Calculations on a defect pair of a native oxygen interstitial and a titanium substitutional on hafnium ($\mathrm{O_{i}}$–$\mathrm{Ti_{Hf}}$) in monoclinic hafnium oxide (charge -1, spin 1/2, about C1 symmetry, nucleus: Hf with 8 O at 2.06 to 2.31 Å, 2.18 Å from the atom with the most spin) with r2SCAN on HSE06 geometries (remark: this charge is never the stable one; the isotropic part lacks core polarization) yield an isotropic hyperfine coupling constant of ¹⁷⁷Hf of -18.8 MHz and a ¹⁷⁷Hf dipolar HFC A$_{dip}$ (A∥ = A$_{iso}$ + 2A_dip) of -0.68 MHz.